First-principles data

[harmonic transition-state theory on RPBE//rev-vdW-DF2] cleavage of AlHI* into AlI* + H* on a D0₂₃ ZrAl3(110) slab terminated by Al: log10 of the forward rate constant in s⁻¹ at 200 °C = 11.0, log10 of the forward rate constant in s⁻¹ at 300 °C = 11.4, log10 of the forward rate constant in s⁻¹ at 400 °C = 11.8, log10 of the reverse rate coefficient in s⁻¹ per surface site at 300 °C, for unit coverages of the reacting species = 11.8
[harmonic transition-state theory on RPBE//rev-vdW-DF2] reaction MoH2Cp2* + O* → MoH2(cyclo[CCHCHCHCH])(Cp)* + OH* on Mo(110) (remark: an adsorbate's ring lies on the surface, and has nearly left its metal): log10 k_fwd (s⁻¹ per site, unit coverages) at 200 °C = -3.2, log10 k_fwd (s⁻¹ per site, unit coverages) at 300 °C = -0.4, log10 k_fwd (s⁻¹ per site, unit coverages) at 400 °C = 1.6, log10 of the reverse rate coefficient in s⁻¹ per surface site at 300 °C, for unit coverages of the reacting species = 1.5
[harmonic transition-state theory on RPBE//rev-vdW-DF2] reaction Al(EtCp)I* → Al(EtCp)* + I* on Al-terminated NiAl(100) (remark: an adsorbate's ring lies on the surface, and has nearly left its metal; close to its periodic image, so may depend on the cell's size): log10 of the forward rate constant in s⁻¹ at 200 °C = 10.9, log10 of the forward rate constant in s⁻¹ at 300 °C = 11.3, log10 of the forward rate constant in s⁻¹ at 400 °C = 11.5, log10 of the reverse rate coefficient in s⁻¹ per surface site at 300 °C, for unit coverages of the reacting species = 7.9
[harmonic transition-state theory on r²SCAN+rVV10//rev-vdW-DF2] OH* dissociation to H* and O* on the Co/Si-terminated CoSi2(110) surface (remark: the same calculation in rev-vdW-DF2 missed its lab check on barriers): log10 of the forward rate constant in s⁻¹ at 200 °C = 4.7, log10 of the forward rate constant in s⁻¹ at 300 °C = 6.1, log10 of the forward rate constant in s⁻¹ at 400 °C = 7.1, log10 of the reverse rate coefficient in s⁻¹ per surface site at 300 °C, for unit coverages of the reacting species = 0.1
[harmonic transition-state theory on RPBE//rev-vdW-DF2] the reaction Ti(N(CH3)2)3(Cp)* → Ti(cyclo[CCHCHCHCH])(N(CH3)2)3* + H* on Si-terminated C54-TiSi2(111) precovered with 2.8 (Cp) per nm², 1.82 nm² cell (remark: may be too fast, as any rise to the separated fragments isn't counted; the reactant is unbound in this method, so this means little): log10 of the forward rate constant in s⁻¹ at 200 °C = -21.3, log10 of the forward rate constant in s⁻¹ at 300 °C = -15.8, log10 of the forward rate constant in s⁻¹ at 400 °C = -11.9
[harmonic transition-state theory on rev-vdW-DF2] decomposition of surface-bound RuCl4 to surface-bound RuCl3 and Cl on Ru(0001) with 7.9 coadsorbed CO per nm², 1.02 nm² cell (remark: this method missed its lab check on clean surfaces' barriers; may be too fast, as any rise to the separated fragments isn't counted): log10 of the forward rate constant in s⁻¹ at 200 °C = 9.4, log10 of the forward rate constant in s⁻¹ at 300 °C = 10.1, log10 of the forward rate constant in s⁻¹ at 400 °C = 10.6, base-10 logarithm of the reaction probability per incident gas molecule at 300 °C, if not blocked by the layer = 0.0
[harmonic transition-state theory on optB88-vdW//rev-vdW-DF2] surface reaction *HF → *F + *H on the Rh(111) surface already carrying 11.9 fluorine atoms per nm², 1.01 nm² cell (remark: the same calculation in rev-vdW-DF2 missed its lab check on clean surfaces' barriers; an adsorbed state may be short-lived; the barrier may be too high, as the path starts above the reactants' lowest state; a lower path, on which other bonds change too, may exist; only an estimate, as no saddle converged): log10 of the forward rate constant in s⁻¹ at 200 °C = -13.4, log10 of the forward rate constant in s⁻¹ at 300 °C = -8.7, log10 of the forward rate constant in s⁻¹ at 400 °C = -5.4
[harmonic transition-state theory on RPBE//rev-vdW-DF2] the reaction Al(CH3)3F* + WOF3* → Al(CH3)2F* + WO(CH3)F3* on W(110) (remark: a pose with a barely broken bond is lower; a lower path, on which other bonds change too, may exist; further bonds break past the saddle): log10 k_fwd (s⁻¹ per site, unit coverages) at 200 °C = -5.2, log10 k_fwd (s⁻¹ per site, unit coverages) at 300 °C = -2.0, log10 k_fwd (s⁻¹ per site, unit coverages) at 400 °C = 0.2
[harmonic transition-state theory on rev-vdW-DF2] CH3CH2C* → CH3CHC* + H* on Si/Ti-terminated Ti5Si3(0001) (remark: this method missed its lab check on barriers; the program warned about an electronic state; the barrier may be too low, as DFT didn't follow the whole path): log10 of the forward rate constant in s⁻¹ at 200 °C = 6.1, log10 of the forward rate constant in s⁻¹ at 300 °C = 7.3, log10 of the forward rate constant in s⁻¹ at 400 °C = 8.2, log10 of the reverse rate coefficient in s⁻¹ per surface site at 300 °C, for unit coverages of the reacting species = -0.8
[harmonic transition-state theory on rev-vdW-DF2] elementary step IrCl(CO)3* → Ir(CO)3* + Cl* on the H-precovered (10.2 per nm²) Si-terminated IrSi(011) surface, axes b < a < c, 1.57 nm² cell (remark: this method missed its lab check on clean surfaces' barriers; the layer rearranges into a higher form than its reference, and a lower one may exist; may be too fast, as any rise to the separated fragments isn't counted): log10 of the forward rate constant in s⁻¹ at 200 °C = 6.2, log10 of the forward rate constant in s⁻¹ at 300 °C = 7.1, log10 of the forward rate constant in s⁻¹ at 400 °C = 7.6
[harmonic transition-state theory on r²SCAN+rVV10//rev-vdW-DF2] Al(CH3)3* → Al(CH3)2* + CH3* on Br-precovered, Al-terminated Al3Ta(110) (7.2 Br/nm²), 1.4 nm² cell (remark: the same calculation in rev-vdW-DF2 missed its lab check on clean surfaces' barriers; the surface itself rearranges; the layer rearranges into a lower form than its reference; the layer has a lower arrangement that the search missed; counts from the reactant's rearranged layer; may include a further rebuilding of the surface): log10 of the forward rate constant in s⁻¹ at 200 °C = 5.3, log10 of the forward rate constant in s⁻¹ at 300 °C = 6.3, log10 of the forward rate constant in s⁻¹ at 400 °C = 7.1
[harmonic transition-state theory on RPBE//rev-vdW-DF2] reaction Pt(MeCp)* + O* → Pt(cyclo[C(CH2)CHCHCHCH])* + OH* on Pt(111) (remark: the barrier may be too low, as DFT didn't follow the whole path): log10 k_fwd (s⁻¹ per site, unit coverages) at 200 °C = 1.1, log10 k_fwd (s⁻¹ per site, unit coverages) at 300 °C = 3.0, log10 k_fwd (s⁻¹ per site, unit coverages) at 400 °C = 4.4